Calculated properties

formula, space group, functional, remark, result
CaGeAs2O8, "C2/m, No. 12", r2SCAN meta-GGA, -, CBM effective mass 0.45 m_e
BiTeCl, "P63mc, No. 186", rev-vdW-DF2, without LO-TO splitting, highest-frequency Γ mode without LO–TO splitting 190 1/cm